DFT results

1. Pd15AgSn4 in P4/mmm, 119Sn Mössbauer spectrum: r2SCAN meta-GGA mean isomer shift δ with respect to CaSnO$_3$ or SnO$_2$ 1.65 mm/s
2. Sn$_3$NiMg in C2/m, Sn-119 Moessbauer spectrometry: r2SCAN meta-GGA mean isomer shift δ with respect to CaSnO$_3$ or SnO$_2$ 2.40 mm/s
3. LaAg2Sn2 in P4/nmm, 119Sn Mössbauer spectrum: r2SCAN meta-GGA mean isomer shift δ with respect to CaSnO$_3$ or SnO$_2$ 1.94 mm/s
4. Sn$_5$In$_4$ in C2/m, Sn-119 Moessbauer spectrometry: r2SCAN meta-GGA mean isomer shift δ with respect to CaSnO$_3$ or SnO$_2$ 2.51 mm/s